With harmonic transition-state theory on rev-vdW-DF2, we obtain for H abstraction from adsorbed AlH3(N(CH3)3) to give adsorbed AlH2(N(CH3)3) and adsorbed H on Mo(110) with 5.3 I nm⁻² preadsorbed (supercell area of 1.12 nm²) (remark: this method missed its lab check on clean surfaces' barriers; may be too fast, as any rise to the separated fragments isn't counted) a log10 γ (reaction probability per gas-phase collision with the surface, no blocking by the layer, 300 °C) of 0.0.
With harmonic transition-state theory on optB88-vdW//rev-vdW-DF2, we obtain for the dissociation of adsorbed N2H4 into adsorbed NH2NH and H on CH2CHCH2-precovered Ru(0001) (2.9 CH2CHCH2 per nm²) (supercell area of 1.02 nm²) (remark: the same calculation in rev-vdW-DF2 missed its lab check on clean surfaces' barriers; any barrier to entering the layer is left out) a log10 γ (reaction probability per gas-phase collision with the surface, no blocking by the layer, 300 °C) of -0.1.